crystal; symmetry; theory; remark; energy relative to the composition-weighted average of YCuO2 and GaCuO2 in their R-3m forms [meV per atom]
Cu3Ga2YO6; C2/m, monoclinic; SCAN+rVV10; -; 55.97
Cu3GaY2O6; C2/m, monoclinic; SCAN+rVV10; doubtful: the cell and its end members may not have kept one structure; 59.02